First-principles data

Compound, Case, Functional, Remark, Gain in potential energy (at 1.2 fs) [eV], Gain in potential energy (at 9.6 fs) [eV], Gain in potential energy (at 18 fs) [eV], Gain in potential energy (at 26.4 fs) [eV], Gain in potential energy (at 30.9 fs) [eV], Gain in potential energy (at 38.3 fs) [eV]
"Si(100)-(2×1), with one Br on each dimer atom", "one impact of a neutral 5 eV F atom, incident along the normal, on a line that passes 0.93 Å from Br 2.1 Å above the top and 0.70 Å from Si at the top, slab at 0 K, depths below the host's highest atom, negative above it", r²SCAN molecular dynamics, "one trajectory, not a mean", -0.46, -0.56, -0.71, 0.62, 2.39, 0.40